| compound | symmetry | case | theory | remark | result |
|---|---|---|---|---|---|
| Ca2SrSi | P4/mmm, #123 | on the lattice of SrCa2Ga | GGA-PBEsol | - | DOS near EF (about ±0.2 eV) 0.888 states/eV per atom; ⟨vF⟩ 3.534 10⁵ m/s; ħω_p (directional average) 3.659 eV; intraband plasma frequency ωp (E ∥ ab) 3.705 eV; ωp ∥ c 3.563 eV; ρ × λ (directional average) 18.03 10⁻¹⁶ Ω m² |
| HfPd3 | Pm-3m | - | r2SCAN+SOC | - | DOS near EF (about ±0.2 eV) 0.198 states/eV per atom |
| In4GaP3Bi2 | Imm2, #44 | - | r²SCAN | - | DOS near EF (about ±0.2 eV) 0.050 states/eV per atom |
| PbNiPtCd | F-43m, #216 | - | N12-SX | - | DOS near EF (about ±0.2 eV) 0.352 states/eV per atom; ⟨vF⟩ 8.427 10⁵ m/s |
| WMoRuCu | Pmm2 | - | HISS+SOC | - | DOS near EF (about ±0.2 eV) 0.522 states/eV per atom; ⟨vF⟩ 5.114 10⁵ m/s |
| MnAgO2 | C2/m, #12 | -2% biaxial strain in the (100) plane | TPSS | not the ground state | DOS near EF (about ±0.2 eV) 0.046 states/eV per atom; degree of spin polarisation around EF 60.42 %; maximum atom-resolved spin moment 3.581 μB |
| Al2CoTi | P4/mmm, #123 | - | rSCAN | - | DOS near EF (about ±0.2 eV) 0.702 states/eV per atom; ⟨vF⟩ 3.617 10⁵ m/s; degree of spin polarisation around EF -24.70 %; maximum atom-resolved spin moment 1.581 μB |
| Ga6PdCa | P4/mmm, #123 | - | HSE | - | DOS near EF (about ±0.2 eV) 0.252 states/eV per atom; Hill shear modulus 31.06 GPa; Young's modulus (Voigt–Reuss–Hill average) 81.28 GPa; second-order elastic constant C11 117.3 GPa; second-order elastic constant C12 31.35 GPa; second-order elastic constant C13 54.51 GPa |
| V2TiSi2C5 | P3m1, #156 | on the lattice of TiNb2Si2C5 | LDA | - | DOS near EF (about ±0.2 eV) 0.538 states/eV per atom |
| GaTi3 | Pm-3n, #223 | - | GGA-PBEsol | - | DOS near EF (about ±0.2 eV) 1.234 states/eV per atom; Hill shear modulus 68.59 GPa; Young's modulus (Voigt–Reuss–Hill average) 174.3 GPa; second-order elastic constant C11 230.3 GPa; second-order elastic constant C12 75.13 GPa; second-order elastic constant C44 63.17 GPa |
| SnZn2La2 | Immm, #71 | - | GGA-PBEsol | - | DOS near EF (about ±0.2 eV) 1.046 states/eV per atom; Hill shear modulus 24.80 GPa; Young's modulus (Voigt–Reuss–Hill average) 65.61 GPa; ħω_p (directional average) 3.821 eV; ρ × λ (directional average) 13.35 10⁻¹⁶ Ω m²; ν (Hill average) 0.323 |
| CuY2La | P4/mmm, #123 | - | SCAN | - | DOS near EF (about ±0.2 eV) 1.215 states/eV per atom; ⟨vF⟩ 3.078 10⁵ m/s |
| SnNiHf | P63/mmc, #194 | - | LDA | - | DOS near EF (about ±0.2 eV) 0.860 states/eV per atom |
| Ga2FeSi | P63/mmc, #194 | -1.2% biaxial strain in the (0001) plane | r²SCAN | - | DOS near EF (about ±0.2 eV) 0.365 states/eV per atom; strain energy 4.734 meV atom⁻¹; half-trace of the in-plane stress tensor (compression negative) -4.859 GPa |
| RuMoZr | I4mm, #107 | - | GGA-PBEsol | - | DOS near EF (about ±0.2 eV) 0.965 states/eV per atom; ⟨vF⟩ 3.424 10⁵ m/s; Hill shear modulus 62.38 GPa; Young's modulus (Voigt–Reuss–Hill average) 170.4 GPa; second-order elastic constant C11 275.1 GPa; second-order elastic constant C12 223.6 GPa |
| L12 Pd3V | - | - | GGA-PBEsol | not the ground state | DOS near EF (about ±0.2 eV) 1.143 states/eV per atom; ⟨vF⟩ 2.231 10⁵ m/s; degree of spin polarisation around EF 89.91 %; maximum atom-resolved spin moment 1.314 μB |
| RuRh3Ga4 | P4/mmm | - | rMS-RPBEl | - | DOS near EF (about ±0.2 eV) 0.251 states/eV per atom |
| InCu4Ca | F-43m, #216 | +1.5% uniaxial strain along [001], other dimensions held | r2SCAN+D3(BJ) | - | DOS near EF (about ±0.2 eV) 0.445 states/eV per atom |
| WCaF6 | P312, #149 | - | SCAN+rVV10 | - | DOS near EF (about ±0.2 eV) 1.727 states/eV per atom |
| Pt2Mo-type Ni2V | - | -1.6% biaxial strain in the (010) plane | HSE | - | DOS near EF (about ±0.2 eV) 0.578 states/eV per atom; ⟨vF⟩ 5.221 10⁵ m/s; strain energy 4.339 meV atom⁻¹; half-trace of the in-plane stress tensor (compression negative) -3.998 GPa |
| Ag2YSi2 | I4/mmm, #139 | - | r2SCAN+rVV10 | - | DOS near EF (about ±0.2 eV) 0.193 states/eV per atom |
| Hf4N | Pm-3m, #221 | -1.5% uniaxial strain along [001] | revTPSS | - | DOS near EF (about ±0.2 eV) 0.861 states/eV per atom; strain energy 2.475 meV atom⁻¹; axial stress under uniaxial loading (tensile positive) -3.013 GPa |
| ZrTaC | P31m, #157 | - | GAM | - | DOS near EF (about ±0.2 eV) 0.683 states/eV per atom |
| W2C | Pnnm, #58 | - | optB88-vdW | - | DOS near EF (about ±0.2 eV) 0.522 states/eV per atom |